rev-vdW-DF2 run on atomic F adsorbed on Mo/Si-terminated tetragonal MoSi2(110) finished: minimum adsorbate–surface F–Mo distance = 1.93 angstrom